Calculated properties

Crystal  Case  Method  Remark  Result
acid dissociation [Co(C₂H₃O₂)(H₂O)₅]²⁺ ⇌ [Co(C₂H₃O₂)(OH)(H₂O)₄]⁺ + H⁺ in water  ligand, in any protonation state: acetate  ωB97M-V/SMD//B3LYP-D4 with 12 explicit outer waters plus a DLPNO-CCSD(T) correction found without them  the same calculation in ωB97M-V/SMD missed its lab check; the method's mean absolute error on like measurements is 1.9 log units  −log Ka at 25 °C 0.8
protolytic equilibrium [Zr(C₂H₄NO₂)₂(OH)₂(H₂O)] ⇌ [Zr(C₂H₄NO₂)₂(OH)₃]⁻ + H⁺ in aqueous medium  ligand, in any protonation state: glycinate  LC-ωPBE-D3(BJ)/SMD//B3LYP-D4 with no outer waters and a literature proton hydration energy  the same calculation in ωB97M-V/SMD missed its lab check; the method's mean absolute error on like measurements is 4.1 log units  −log Ka at 25 °C 7.4
[CeF₄(H₂O)₄] = [CeF₄(OH)(H₂O)₂]⁻ + H₂O + H⁺ in water  -  ωB97M-V/SMD//B3LYP-D4 with no outer waters and a literature proton hydration energy  this method missed its lab check; the method's mean absolute error on like measurements is 4.1 log units  −log Ka at 25 °C 5.7; standard free energy of reaction (ΔG°_r, 25 °C) 32.7 kJ/mol
solution-phase equilibrium [Fe(C₃H₃O₄)(H₂O)₅]⁺ ⇄ [Fe(C₃H₂O₄)(H₂O)₄] + H⁺ + H₂O (solvent: water)  ligand, in any protonation state: malonate  PBE0-D3(BJ)/SMD//B3LYP-D4 with no outer waters and a literature proton hydration energy  the same calculation in ωB97M-V/SMD missed its lab check; the method's mean absolute error on like measurements is 4.1 log units  −log Ka at 25 °C 2.6
the aqueous equilibrium [Sn(C2H9N2)(OH)(H2O)3]²⁺ ⇌ [Sn(C2H8N2)(OH)]⁺ + 3 H2O + H⁺  ligand, in any protonation state: ethylenediamine  ωB97M-V/C-PCM//B3LYP-D4 with no outer waters and a literature proton hydration energy  the same calculation in ωB97M-V/SMD missed its lab check  −log Ka at 25 °C -4.7
the aqueous equilibrium [Zn(CH2N5)2(H2O)4] ⇌ [Zn(CH2N5)2(OH)(H2O)]⁻ + 2 H2O + H⁺  ligand, in any protonation state: 5-aminotetrazolate  r2SCAN-D4/SMD//B3LYP-D4 with no outer waters and a literature proton hydration energy  the same calculation in ωB97M-V/SMD missed its lab check; the method's mean absolute error on like measurements is 4.0 log units  −log Ka at 25 °C 6.8
[Al(C₁₀H₁₃N₂O₈)(H₂O)] = [Al(C₁₀H₁₂N₂O₈)]⁻ + H₂O + H⁺ in water  ligand, in any protonation state: ethylenediaminetetraacetate  ωB97M-V/C-PCM//B3LYP-D4 with no outer waters and a literature proton hydration energy  the same calculation in ωB97M-V/SMD missed its lab check  −log Ka at 25 °C -6.7
acid dissociation [Au(C₂H₃O₂)(H₂O)₃]²⁺ ⇌ [Au(C₂H₃O₂)(OH)(H₂O)₂]⁺ + H⁺ in water  ligand, in any protonation state: acetate  r2SCAN-D4/SMD//B3LYP-D4 with 12 explicit outer waters  the same calculation in ωB97M-V/SMD missed its lab check; the method's mean absolute error on like measurements is 2.6 log units  −log Ka at 25 °C -5.1